DFT results

At the r²SCAN level, Sc₄Be₃Ge₄ in P6̄m2 shows a volume per atom of 16.6 Å³ per atom.